First-principles data

Formula & Case & Method & Remark & C_Q (e²qQ/h) of ¹⁷O [MHz] & Electric field gradient asymmetry parameter \\
\hline
am-InGaZnO₄ & O atom (bonded to 2 In and 1 Ga at 1.85 to 2.14 Å) (the lower in coupling of 2 such), defect-free, melt-quenched sample 4 & DFT (r2SCAN) & such values missed their lab check; a learned potential made the glass & -3.70 & 0.76 \\